Computed values

orthorhombic Al$_{5}$BaNi$_{2}$ (121) [#71], no spin
functional: r2SCAN
electron work function: 3.57 eV

WNi [P21/m], (110) surface, no spin
functional: r2SCAN
electron work function: 4.62 eV

orthorhombic LaSc$_{2}$Si$_{4}$ (114) [#71]
functional: r2SCAN
electron work function: 3.60 eV

hexagonal Ac (11$\bar{2}$2) [#194]
functional: r2SCAN
electron work function: 2.74 eV